When ordered Mo₀.₇₅W₀.₂₅Si₂ (Immm, #71) is calculated with PET-MAD-S 1.6 (machine-learned potential), the volume per atom is 13.3 Å^3/atom. We ran DFT (PBEsol) on B11 TiAg (P4/nmm) and found that its lattice parameter along the a axis is 2.873 Å, its lattice parameter c is 8.031 Å, its D_calc is 7.802 g/cm3, its average nearest-neighbor distance ⟨dNN⟩ is 2.819 Å and its minimum nearest-neighbour distance is 2.765 Å. Experiment gives it a = 4.11 Å (tP4). When a neutral Na vacancy in sodium hydrosulfide (NaHS) (P2₁/m, #11) (supercell size: 36 atoms, reference: pure elements) is calculated with DFT (PBEsol) (remark: doubtful), the defect formation enthalpy ΔHf is 3.23 eV. We ran BLYP on the (1 0 0) surface of gallium niobate (GaNbO₄) (I4̄m2, #119) (7.6 Å thick) and found that its electron affinity (EA) is 4.02 eV. We ran DFT (PBEsol) on a nanosheet of zinc indium sulfide (ZnIn₂S₄) (remark: doubtful) and found that its work function is 6.58 eV. We ran rSCAN on TaSnS2Se2 (P3m1) (remark: doubtful: it includes the strain energy of another functional's geometry) and found that its ΔHf is -0.68 eV atom⁻¹. When W₃Ge₂Si₄ (C2/m, #12) is calculated with DFT (PBE) (remark: doubtful), the density of states within about 0.2 eV of the Fermi energy is 0.117 states/eV per atom. When PbBa₃S₂O₁₀ (Cm, #8) is calculated with PBE0@PBE, the theoretical electronic band gap is 5.49 eV. We ran DFT (PBE) on PtCu2 (I4/mmm) and found that its density of states within about 0.2 eV of the Fermi energy is 0.365 states/eV per atom and its average Fermi velocity is 8.062 10⁵ m/s. When ordered WSe₀.₂₅Te₁.₇₅ (Pm, #6) is calculated with revPBE, the theoretical widest DOS gap near the Fermi level EF is 0.790 eV and the theoretical ε(lowest unoccupied) − ε(highest occupied) is 0.790 eV. When a neutral O vacancy in rutile-type silica (O-rich environment, 24 atoms per supercell) is calculated with SevenNet-0 (machine-learned potential), the defect formation enthalpy ΔHf is 7.28 eV. We ran DFT (PBEsol) on a Sn dopant on a Sb site in iron triantimonide (FeSb₃) (Im3̄, #204) (1 of 24 replaced) and found that its density of states within about 0.4 eV of the Fermi energy is 0.735 states/eV per atom, its spin polarization around the Fermi energy is -49.40 %, its total magnetization of the cell is 6.142 Bohr magnetons and its maximum local spin moment is 0.865 Bohr magnetons. We ran DFT-LDA on the (0 0 1) surface of ordered Sn₀.₂₅Si₀.₂₅Ge₀.₅ (C2/m, #12) (21.3 Å thick hydrogen-passivated film) and found that its electron affinity (EA) is 4.37 eV. We ran DFT (PBE) on In2Te2S (Cm) and found that its density of states within about 0.4 eV of the Fermi energy is 0.131 states/eV per atom and its ΔE_mix vs. Imm2 In₂Te₃ and Imm2 In₂S₃ is 26.63 meV atom⁻¹. When the (1 1 0) surface of GeSi₂ (C2/m, #12) (11.1 Å thick hydrogen-passivated film) is calculated with DFT (PBE), the theoretical electronic band gap is 1.21 eV. When a Pb dopant on an In site (site 1 of 3) in ordered In₀.₆Ga₀.₄N (Cm, #8) (1 of 9 replaced) is calculated with PET-OMat-S (machine-learned potential), the energy of substitution is 1.79 eV. We ran SevenNet-0 (machine-learned potential) on a B dopant on a C site (next to 6 Ta) in ordered Ta₀.₅Nb₀.₅C (P6̄m2, #187) (1 of 16 replaced) and found that its energy of substitution is -0.09 eV. When a (101̄0)-oriented slab of gallium arsenide (GaAs) (approximately 10 Å thick, with P on the outermost As sites) is calculated with DFT-LDA, the electron affinity (EA) is 4.40 eV. When a neutral Te vacancy (site 2 of 4) in a sheet of Sb₄AsTe₄Br (20 atoms/cell) is calculated with DFT (PBE) (remark: doubtful), the work function is 4.89 eV. We ran DFT (PBEsol) on the (100) surface of HfO2 (P42/nmc) (10.7 Å film) and found that its electron affinity (EA) is 2.00 eV. In experiments on HfO2 (phase not stated), the electron affinity is 2.5 eV. When ordered Sn₀.₂₅Si₀.₇₅ (R3m, #160) is calculated with hybrid DFT (HSE06), the theoretical widest DOS gap near the Fermi level EF is 0.732 eV and the theoretical ε(lowest unoccupied) − ε(highest occupied) is 0.732 eV. When Nb₂VTaSe₁₀ (Pm, #6) is calculated with PET-MAD-S 1.6 (machine-learned potential) (remark: doubtful: the cell and its end members may not have kept one structure), the ΔE_mix vs. P2/m TaNbSe₅ and P2/m VNbSe₅ is 1.100 meV atom⁻¹. We ran PBE+D3(BJ) on a neutral O interstitial in ordered W₀.₅Mo₀.₅O₂ (P6̄m2, #187) (24 atoms/cell) and found that its theoretical widest DOS gap near the Fermi level EF is 0.504 eV and its theoretical ε(lowest unoccupied) − ε(highest occupied) is 0.504 eV. We ran DFT (PBEsol) on a Sn dopant on a Sb site in PbSb₂O₃S₃ (Cm, #8) (1 of 6 replaced) and found that its total magnetization of the cell is 1 Bohr magnetons and its maximum local spin moment is 0.261 Bohr magnetons.